According to r2SCAN, a near-interface V_Si at SiO2/4H-SiC(1-100) (at a depth of 3.7 Å in the 4H-SiC from interface 1, site bound to 4 C) (remark: one site in one model; shallow levels aren't counted; the defect moves or rebonds away from this site) has a stable charge with the Fermi level at the VBM of 4H-SiC of 2 e and a stable charge with the Fermi level at the CBM of 4H-SiC of -3 e.